ωB97M-V/SMD//B3LYP-D4 with no outer waters gives aqueous [Fe(C6H4O2)3]³⁻ (octahedral, sextet, ligand bound by 6 phenolic O; ligand, in any protonation state: catecholate) a Wiberg bond order between Fe and the ligand's phenolic O of 0.29.